Calculated properties

When atomic Cl adsorbed on Si-terminated tetragonal MoSi2(112) is calculated with RPBE//rev-vdW-DF2 (remark: the same calculation in rev-vdW-DF2 missed its lab check on binding energies), the harmonic free energy of adsorption at 10 Pa (200 °C) is -2.48 eV, the harmonic free energy of adsorption at 10 Pa (300 °C) is -2.27 eV and the harmonic free energy of adsorption at 10 Pa (400 °C) is -2.07 eV. When the SiHF3 adsorbate on Ru(0001) is calculated with r2SCAN+rVV10//rev-vdW-DF2 (remark: the same calculation in rev-vdW-DF2 missed its lab check on binding energies), the harmonic free energy of adsorption at 10 Pa (200 °C) is 0.76 eV, the harmonic free energy of adsorption at 10 Pa (300 °C) is 0.97 eV and the harmonic free energy of adsorption at 10 Pa (400 °C) is 1.18 eV. When the MoOF2 adsorbate on Mo(110) is calculated with RPBE//rev-vdW-DF2 (remark: the same calculation in rev-vdW-DF2 missed its lab check on binding energies; some starts fell apart, so it may be short-lived), the harmonic free energy of adsorption at 10 Pa (200 °C) is -1.66 eV, the harmonic free energy of adsorption at 10 Pa (300 °C) is -1.37 eV and the harmonic free energy of adsorption at 10 Pa (400 °C) is -1.08 eV.